Simulation summary

At the r2SCAN meta-GGA level, BiSbGe2O7 in C2, no. 5 (remark: doubtful: the cell and its end members may not have kept one structure) shows a Bi2Ge2O7–Sb2Ge2O7 mixing energy (C2/m endmembers as reference) of -3.328 meV/atom.